tetragonal intermetallic HfTiMoPd [P4mm, no. 99] by GAM -> bulk modulus 151 GPa
monoclinic chromium tantalum niobium boride CrTa4NbB6 [P2/m, no. 10], same cell size and shape as CrTa4NbC6 by r2SCAN -> bulk modulus 322 GPa
orthorhombic Ag6O2ClBr [Cmmm, no. 65] by MACE-MPA-0 (machine-learned potential) (remark: doubtful) -> bulk modulus 60 GPa
Sc3In5 [Cmmm] by PBEsol -> bulk modulus 71 GPa
Ti2Co3Cu [R-3m] by PBEsol -> bulk modulus 193 GPa
MgZrPd2 [Cmmm] by PET-OMAD-S (machine-learned potential) -> bulk modulus 96 GPa
tetragonal intermetallic Mn3Pt4Cu [P4/mmm, no. 123] by r2SCAN (remark: not the ground state; doubtful: it relaxed to a cell whose proportions differ from the given one's by over 8%) -> bulk modulus 184 GPa
tetragonal iron aluminum silicide Fe2AlSi [P4/mmm, no. 123] by HSE06 -> bulk modulus 239 GPa